Simulation summary

With r²SCAN ΔSCF on HSE06 geometries, we obtain for a Si atom (bonded to 3 N at 1.76 to 2.03 Å; 3.7 Å from the defect's centre; 5.4 Å into the amorphous Si3N4 from the other interface) at an N vacancy (charge -3; 5.8 Å into the amorphous Si3N4 from the interface) in a stack of SiO2 with an underlying Si3N4 layer (remark: atoms' shifts narrowly missed their lab check; one small model of the interface; atoms move off their sites; a lower structure may be missing; the frozen core made Si's shifts 12% too large in test molecules) a Si 2p BE shift vs. the same atom without the defect of -3.46 eV.

With DD-PBE0 on HSE06 geometries, we obtain for C on O's site next to Mg on Zr's site in monoclinic ZrO2 (P21/c) (charge -1, spin 1/2, on the O site with 3 Zr at a mean 2.09 Å, about C1 symmetry, nucleus: Mg with 6 O at 2.03 to 2.43 Å and 1 C at 2.50 Å, part of the defect, 2.5 Å from the atom with the most spin) (remark: this charge is never the stable one) a ²⁵Mg quadrupolar coupling constant C_Q of -4.86 MHz and a net unpaired spin inside the atomic Voronoi polyhedron of 0.003 electrons.

With r²SCAN with semicore states, we obtain for an O atom (bonded to 1 In, 2 Ga and 1 Zn at 1.84 to 2.45 Å) in amorphous In-Ga-Zn oxide (In:Ga:Zn = 2:3:1) (defect-free, quenched sample 5) (remark: such values missed their lab check; a learned potential made the glass) a NQCC C_Q for ¹⁷O of 2.98 MHz.

Calculations on a vacancy of O next to a vacancy of O in monoclinic HfO2 (P21/c) (on the O site with 3 Hf neighbours at a mean 2.08 Å and the O site with 3 Hf neighbours at a mean 2.08 Å, net spin 1 μB at charge +3 and 0 μB at charge +2) with DD-r²SCAN (remark: the pair isn't bound at some charges; such values missed their lab check) yield a structural relaxation energy of the q = +3 state from the atomic positions of the q = +2 state of 0.92 eV, a Huang–Rhys factor for lattice relaxation after the charge-state change +2 → +3, evaluated in charge state +3 of 31, an energy of the effective phonon mode at charge +3, 1D configuration coordinate for the +3/+2 transition of 23 meV, a structural relaxation energy of the q = +2 state from the atomic positions of the q = +3 state of 1.09 eV, a Huang–Rhys factor for lattice relaxation after the charge-state change +3 → +2, evaluated in charge state +2 of 36 and an energy of the effective phonon mode at charge +2, 1D configuration coordinate for the +3/+2 transition of 24 meV.